Computed values

MACE-MPA-0 (machine-learned potential) predicts that Pb5SSe2Te2 in R3m has an E_f of -0.50 eV per atom. PBE+D3(BJ) predicts that Nb2W2SSe7 in Pm has an E_f of -0.73 eV per atom. vdW-DF-C09 gives LuNbSe6 in Pm (remark: doubtful: it includes the strain energy of another functional's geometry) an E_f of -0.90 eV per atom. DFT (PBEsol) predicts that Ti4CN3 in C2/m has an E_f of -1.73 eV per atom.